| formula | space group | functional | remark | formation energy per atom [eV atom⁻¹] |
|---|---|---|---|---|
| SrCaBeP2 | Cmc21, no. 36 | r2SCAN | - | -1.09 |
| Sr2LaAgF8 | I4/mmm, no. 139 | PBEsol | - | -3.49 |
| Ti3TaN | Pm-3m | SevenNet-0 (machine-learned potential) | - | -0.66 |
| KSnP | P3m1 | RPA@r²SCAN | - | -0.43 |
| Rb2V2Br5Cl | Amm2 | r²SCAN+rVV10 | not the ground state | -1.81 |
| Ba3GeO5 | P-43m, no. 215 | r²SCAN+D3(BJ) | doubtful: it includes the strain energy of another functional's geometry | -2.71 |
| Zn2PdNi | P4/mmm | vdW-DF2 | - | -0.30 |
| K2InGaS4 | I-4, no. 82 | MACE-MPA-0 (machine-learned potential) | - | -0.97 |
| MgRuZn | Imma, no. 74 | HSE06 | doubtful: it includes the strain energy of another functional's geometry | -0.15 |
| La2CoNiSe6 | R-3, no. 148 | PET-OMat-S (machine-learned potential) | - | -1.03 |
| BaMgPd2Zn2 | P-3m1 | AM05 | - | -0.46 |
| Nb5W3 | P4/mmm, no. 123 | HSE06 | - | -0.03 |